Computed values

Calculations on gaseous Mo4F20 in the saturated vapor over solid Mo4F20 (C2/m molecular crystal with 1 formula unit in the primitive unit cell) with PBE0-D4//rev-vdW-DF2 (remark: the same calculation in rev-vdW-DF2 missed its lab check on differences between like compounds; melting and decomposition are ignored; the crystal's vibrations may need more k-points; a very soft mode may overstate the entropy and pressure) yield a molar fraction at a saturation vapour pressure of 1 Torr of 1.
With DFT-r2SCAN, we obtain for W migration by the vacancy mechanism in Ti5Si3 [P63/mcm] (on Ti's site, paired with a vacancy of Ti) (remark: not checked against measurements; activation energies built on it missed their lab check) a migration energy along [001] of 3.20 eV, an upper bound on the migration barrier for three-dimensional diffusion of 4.58 eV and a highest saddle-point energy for solute jumps, relative to the most stable solute–vacancy pair of 3.15 eV.
Calculations on the wet-etch step in which aqueous OH⁻ breaks the SiF-Si bond at a Si(111)-like corner of the H-capped Si10 cage (3 additional explicit water molecules, 1 M etchant, associative mechanism) with LC-ωPBE-D3(BJ)/SMD//B3LYP-D4 (remark: this method missed its lab check) yield a Gibbs free energy of the reactant complex relative to the separated reactants at 25 °C of 34.1 kJ mol⁻¹, a Gibbs free energy of the first transition state (Si-O bond formation) relative to the separated reactants at 25 °C of 54.7 kJ mol⁻¹, a G_rel of the 1st intermediate (adduct, T = 25 °C, referenced to separated reactants) of -7.7 kJ mol⁻¹, a Gibbs free energy of the second intermediate (bond cleaved, new group on the central atom) relative to the separated reactants at 25 °C of 19.4 kJ mol⁻¹, a Gibbs free energy of TS3 (H transfer) relative to the separated reactants at 25 °C of 33.2 kJ mol⁻¹ and a ΔG_PC relative to isolated reactants (T = 25 °C) of -72.3 kJ mol⁻¹.
With PBEsol ΔSCF on r2SCAN+rVV10 geometries, we obtain for a C atom (in C5H4; bonded to H and 2 C, and to 2 Mo of the surface; one of 2 alike) of the adsorbed product of the step C5H5* → C5H4* + H* (earlier: Cp is adsorbed alone) on clean Mo(110) (0.89 nm⁻² coverage) (remark: not checked against measurements; the product may have lower forms) a core-level C 1s binding-energy shift (relative to C bonded to H and 2 C in gaseous CpH, 1.35 and 1.46 Å from its heavy neighbours, after adding the adsorbate-free surface's work function) of -0.91 eV.
Calculations on the reaction AlH3(NMe3) → AlH3* + NMe3 (AlH3(NMe3) = trihydrido(trimethylamine)aluminium) on methyl-terminated amorphous SiO2 with residual OH (2.8 Si-CH3 and 1.4 OH per nm²), a model of SiOCH (lateral cell area 1.45 nm², under 10 Pa of gas) with transition-state theory on r2SCAN+rVV10 (remark: this method missed its lab check on sticking probabilities; one patch of a glass that a learned potential made; the saddle may be that of another motion; the slab may have a lower form; with estimated vibrations) yield a log10(A / s⁻¹) for the reaction from the adsorbed state at 250 °C of 11.7 and a log10 of the forward rate constant from the adsorbed state (s⁻¹) at 250 °C of 3.8.
With harmonic transition-state theory on optB88-vdW//rev-vdW-DF2, we obtain for the reaction Al(CH3)2(Cp)* → Al(CH3)(Cp)* + CH3* on Al-terminated γ-TiAl(110) (remark: the same calculation in rev-vdW-DF2 missed its lab check on barriers; the saddle has no imaginary mode on a rigid slab) a log10 k_fwd (s⁻¹) at 200 °C of 12.5, a log10 k_fwd (s⁻¹) at 300 °C of 12.5, a log10 k_fwd (s⁻¹) at 400 °C of 12.5, a log10 of the site-normalized backward rate constant in s⁻¹ at unit coverages, 300 °C of 10.5 and a log10 of the reactive uptake coefficient per gas-surface collision at T = 300 °C of 0.0.
Calculations on a substitutional hafnium impurity at the silicon site (HfSi) in β-trisilicon tetranitride (charge 0, atom: N with 2 Si at 1.69 Å and 1 Hf at 1.99 Å, 2.0 Å from the defect) with r2SCAN ΔSCF (remark: such values missed their lab check) yield a N 1s binding energy shift with respect to the corresponding site in the pristine bulk of -0.85 eV, a N 1s XPS chemical shift vs. the mean of all nitrogen sites in the defect-free crystal of -0.75 eV, an initial-state contribution to the N 1s core-level shift relative to the same site in the perfect crystal of -0.67 eV and a final-state term of the N 1s CLS (referenced to the equivalent site in the defect-free bulk) of -0.18 eV.
With DFT-PBEsol, we obtain for polar orthorhombic (Pca21) HfO2 with Er on 6.25% of the cation sites and compensating vacancies on 1.56% of the O sites ((111) film at 0% biaxial strain, one quasi-random Hf30Er2O63 cell) (remark: not checked against measurements) a one third of the trace of the static dielectric tensor at fixed strain of 22.3, a static relative permittivity ε_r along the film normal at constant strain of 22.1, an ε_∞ (mean) of 5.07, a low-frequency dielectric constant along [100], the long axis, at constant strain of 19.8, a low-frequency dielectric constant along [010], clamped cell of 24.1 and a static relative permittivity ε_r along the polar c-axis at constant strain of 22.9.
With DFT-PBEsol, we obtain for a perovskite (SrHfO3)_8 cell with Y occupying 2 of the Sr positions and 1 more left vacant (configuration: lowest-energy found, stress: none, space group: Pm, axes: pseudocubic (a ≤ b ≤ c)) (remark: the same calculation in PBEsol on the r2SCAN+rVV10 structure missed its lab check) a clamped-ion permittivity ε_∞,a of 4.39, a bb component of the electronic dielectric tensor of 4.42 and a cc component of the high-frequency dielectric tensor ε_∞ of 4.50.
With HSE06 on r2SCAN geometries, we obtain for a Ga atom (bonded to 4 O; 3.35 Å from the defect) at interstitial H (charge -1; as H on metal; nearest metals Zn at 1.7 Å, Zn at 1.8 Å, Ga at 3.3 Å, In at 3.5 Å and In at 3.6 Å) in amorphous InGaZnO4 of low density (5.24 g/cm³) (remark: such values missed their lab check; a learned potential made the glass; usually not the lowest form at this charge; includes a lasting rearrangement of the glass; the sign means little, as η is near 1) a ⁷¹Ga NMR quadrupolar coupling parameter C_Q of 15.1 MHz.
With harmonic transition-state theory on optB88-vdW//rev-vdW-DF2, we obtain for the reaction Ru(dmbd)(CO)3* → Ru(dmbd)(CO)2* + CO* on Ru(10-11) (dmbd: 2,3-dimethylbutadiene) (remark: the same calculation in rev-vdW-DF2 missed its lab check on barriers; it probably has a faster way to split) a log10 k_fwd (s⁻¹) at 200 °C of 12.7, a log10 k_fwd (s⁻¹) at 300 °C of 12.7, a log10 k_fwd (s⁻¹) at 400 °C of 12.7, a log10 of the site-normalized backward rate constant in s⁻¹ at unit coverages, 300 °C of 7.2 and a log10 of the reactive uptake coefficient per gas-surface collision at T = 300 °C of 0.0.
With ωB97M-V without VV10//ωB97X-D3(BJ), we obtain for gaseous Co(NMe2) (name: (dimethylamido)cobalt) (remark: a ground state's spin is unsure; spin-contaminated) a permanent dipole moment of 2.10 D.
With DFT-HSE06, we obtain for missing O atom near the interface of amorphous SiO2 with amorphous InGaZnO4, atomistic model 2 (0.5 Å into the amorphous SiO2 from interface 2, total charge +1, reaction: H in the O vacancy → the vacancy + H on a nearby anion) (remark: one path at one site in one model; the products have a lower arrangement; the end differs between HSE06 and r2SCAN; not checked against measurements) an energy of the transition state relative to the final state of 0.85 eV and a reaction energy, ΔE of 1.84 eV.
With RPBE//rev-vdW-DF2, we obtain for W((CH3)3CN)2(N(CH3)2)2 adsorbed on W(110) (remark: the same calculation in rev-vdW-DF2 missed its lab check) a ΔE_ads (negative for stable adsorption) of -0.61 eV and a reaction energy to form it from solid tungsten and gaseous CH4, NH3 and H2 of 11.99 eV.
Calculations on a substitutional zirconium impurity at the nickel site (ZrNi) in CaF2-type nickel disilicide with DFT-PBEsol (remark: not checked against measurements) yield a relaxation volume ΔV_rel of 19.2 Å3, a formation energy sensitivity to equibiaxial tensile strain in the (001) plane, ∂E_form/∂ε of -110 meV/% and a strain derivative of the defect formation energy under uniaxial tension along [100] of -32 meV/%.
Calculations on B on C's site in 3C-SiC [F-43m] (3C polytype, charge +1, spin 1, about C3v symmetry, nucleus: C with 4 Si at 1.87 to 1.89 Å, 3.08 Å from the atom with the most spin, mean of 3 alike) with DD-PBE0 on HSE06 geometries (remark: the ground state is unsure) yield a ¹³C Fermi contact term a of 1.10 MHz, a b(¹³C) (where A∥ = a + 2b) of 1.65 MHz and a N↑ − N↓ in the atom's Voronoi cell of 0.029 electrons.
Calculations on a Ga atom (bonded to 4 O at 1.83 to 1.91 Å) (the lower in coupling of 2 such) in a-GaZnO (Ga:Zn = 2:1) (non-defective cell, melt-quench realization 2) with LAK on r2SCAN geometries (remark: such values missed their lab check; a learned potential made the glass) yield a ⁷¹Ga NMR quadrupolar coupling parameter C_Q of -21.2 MHz.
With r2SCAN ΔSCF, we obtain for a ruthenium interstitial defect (Ru_i) in sapphire (aluminum(III) oxide) (charge +2, atom: Ru with 6 O at 2.05 Å and 2 Al at 2.27 Å, part of the defect) (remark: such values missed their lab check, which had only other elements) a ΔE_B(Ru 3d) relative to Ru_Al (q = -1) of 2.60 eV, a Ru 3d BE shift due to initial-state effects, relative to the Ru-on-Al defect at q = -1 of 2.79 eV and a final-state screening term in ΔE_B(Ru 3d) relative to Ru_Al(q = -1) of -0.19 eV.
Calculations on wurtzite ZnO with Al replacing Zn at the 180° domain wall on (21-30) (IDB* inversion domain boundary, kinks every 2½ unit cells, wall step by motion of these kinks, defect charge +1, 1 defect per 89 Å² of wall) with r2SCAN+rVV10 (remark: not checked against measurements; uncorrected for its images' field, which can attract the wall) yield an E_b (wall step through the defect, easier direction) of 0.650 eV, a ΔE‡ of the domain-wall step through the defect, harder direction of 0.652 eV, an overall barrier to wall passage through the defect, lower-barrier direction of 0.662 eV and an overall energy barrier for the domain wall to pass the defect, harder direction of 0.733 eV.
With ωB97X-D3(BJ), we obtain for the transition state of the gas-phase ligand exchange MoCl4 + Zn(C2H5)2 → Mo(C2H5)Cl3 + Zn(C2H5)Cl (triplet path) an absolute value of the imaginary frequency of 87 cm⁻¹, a Mo···Zn separation in the additional bonding contact between the reactants of 2.75 Å, a Mayer bond order of the additional Mo–Zn bond between the two reactants of 0.17, a sum of Hirshfeld atomic charges Σq over the fragment from reactant 1 of -0.16 e and a spin density summed over the first reactant's atoms of 1.91.
Calculations on the electron-impact fragmentation of NbOF3 gas into the cation NbOF2⁺ and the atomic anion F⁻ with CCSD(T)//ωB97X-D3(BJ) (remark: not checked against measurements; some of this molecule's thresholds have a large triples correction) yield an E_th (thermochemical, 0 K) of 11.69 eV.
Calculations on an isolated N adatom on the clean (001) surface of tetragonal β-Mo2N-type W2N with r2SCAN+rVV10 (remark: this method missed its lab check on barriers; the adatom is metastable, as it's lower once it enters or rearranges the surface; the slab's magnetism may be an artefact; the surface is metastable, as it has a lower form) yield an E_d (hopping, easiest direction) of 0.674 eV and an adatom migration barrier for hopping in the second most favorable direction of 1.115 eV.
With DFT-HSE06, we obtain for interstitial H inside the layer in free-standing monolayer 2H-MoS2 (remark: depends on the cell's size; the same atoms are lower as another defect; such values missed their lab check) a (-/0) charge transition level above the VBM of 2.36 eV, a (-/0) charge transition level below the CBM of -0.14 eV and a (0/-1) transition level referenced to vacuum of -4.01 eV.
Calculations on the gas-phase dissociative electron attachment e⁻ + AlCl2(OMe) → AlCl2 + OCH3⁻ with B2GP-PLYP-D3(BJ)//ωB97X-D3(BJ) (remark: not checked against measurements) yield an E_th (thermochemical, 0 K) of 3.35 eV.
With r2SCAN + harmonic transition-state theory, we obtain for nitrogen diffusing interstitially in cubic Os-Al compound OsAl [Pm-3m, no. 221] (p(N2) = 1 bar, dilute-solution approximation, compound formation neglected) (remark: not checked against measurements) a log10 permeability in atoms/(m·s) at 100 °C of -21.3, a log10 permeability in atoms/(m·s) at 400 °C of -3.5 and a log10 permeability in atoms/(m·s) at 800 °C of 4.8.
With ωB97M-V//r2SCAN+rVV10, we obtain for bis(ethylcyclopentadienyl)ruthenium adsorbed on a full inhibitor layer of butanal (bound by butanal + H* → C4H9O*; 3.0 per nm²), less one molecule per cell, on hydroxylated monoclinic ZrO2(-111), with 4.5 bridging OH per nm² (1.33 nm² cell) (remark: not checked against measurements) an adsorption energy for molecular (undissociated) adsorption, negative if favourable of -1.32 eV.
Calculations on SnO2 (P42/mnm) doped on the O site at an atomic ratio H/(H + O) = 1.56% (8.6×10²⁰ cm⁻³) (periodic array of neutral dopants, at the undoped r2SCAN lattice, site symmetry mm2) with DFT-r2SCAN (remark: not checked against measurements) yield an average distance from H to its nearest neighbors of 2.136 Å, a shortest nearest-neighbour bond length at the hydrogen atom of 2.129 Å, a longest H nearest-neighbor bond length of 2.139 Å, a distance of H from the ideal lattice position of 0.00 Å and an average bond length of the replaced host atom before doping of 2.064 Å.
Calculations on the lithium–vacancy complex (LiGa–VO) in monoclinic gallium sesquioxide (ground-state configuration in each charge state) with DFT-HSE06 (remark: not checked against measurements) yield a relaxation volume for q = +2, E_F at the VBM of 5.4 Å3 and a V_rel (q = +2, E_F = CBM) of 20.2 Å3.
Calculations on the reaction Si-N + NH3 → Si-NH2 + H-N of one molecule with one Si-N bond in a-Hf2Si2O5N2 (at one 1.69 Å bond picked as typical, with the attacked Si bonded to 2 O and 2 N, and the leaving N to 3 Si at angles of 120° and 151° to the bond, in the product) with r2SCAN+rVV10 (remark: a learned potential made the glass; other bonds change too; the attacked bond doesn't fully break) yield a Si–N distance for the scissile bond (attacked to departing atom) of 1.82 Å, a distance between the attacked Si and the N of the molecule of 1.82 Å, a distance of the transferred hydrogen atom from the molecule's nitrogen atom of 2.72 Å and a distance between the leaving N and the transferred H of 1.02 Å.
Calculations on a Zn atom (neighbours O at 1.92, 1.95, 1.98 and 1.99 Å; nearest metal Ga at 2.86 Å; 4.09 Å from the defect) at an O vacancy holding one H (charge 0; as H on metal; the missing O was bonded to 3 Ga; nearest metals Ga at 1.7 Å, Ga at 2.0 Å, Ga at 2.1 Å, Ga at 3.4 Å and Ga at 3.6 Å) in amorphous phase of In-Ga-Zn-O with 1:3:2 cation stoichiometry with DFT-r2SCAN (remark: a learned potential made the glass; this form is never the stable one in HSE06) yield a N_s↑ − N_s↓ in the atom's PAW sphere of 0.003 electrons, a p-orbital spin population in the atom's PAW sphere of 0.003 electrons and a spin-up minus spin-down d occupation in the atom's PAW sphere of 0.001 electrons.
Calculations on a substitutional zinc impurity at the magnesium site (ZnMg) in magnesium monoxide (uncharged) with PBEsol (partly with r2SCAN force constants) + T-matrix (remark: not checked against measurements) yield a resonance frequency for phonon scattering of 4.8 THz.
With DFT-PBEsol, we obtain for a tin interstitial defect (Sn_i) in orthorhombic disilicon dinitride oxide [Cmc2_1, no. 36] (most stable configuration on the diffusion path) (remark: not checked against measurements) a lowest principal elastic dipole moment at charge 0 (positive sign: defect expands the lattice) of 6.9 eV, a median of the three elastic dipole tensor eigenvalues for the defect with charge 0 (positive when the crystal tends to expand) of 11.3 eV and a highest principal component of the elastic dipole tensor, P_max (charge state 0, positive for expansion of the host) of 13.7 eV.